HSE06@PBE run on PbCdSSe (P3m1), +1% uniaxial strain along [11-20], other dimensions held finished: computed min. direct gap = 1.310 eV
HSE06@PBE run on hexagonal SiSbAsO7 (P6_3), biaxially strained by +2.4% in the (11-20) plane finished: computed min. direct gap = 3.587 eV
r2SCAN+rVV10 run on ZrS3 (P21/m), +2% biaxial strain in the (001) plane, other dimensions held finished: computed min. direct gap = 1.617 eV; vs measured: unstrained ZrS3 (ZrSe3 type, P21/m): smallest direct gap = 2.57 eV (single crystal, E perpendicular to b, optical absorption)
DFT (LDA) run on SiGe (P63mc), -1.5% biaxial strain in the (11-20) plane (remark: doubtful: the gap is so narrow that the bands may be crossed or inverted) finished: computed min. direct gap = 0.130 eV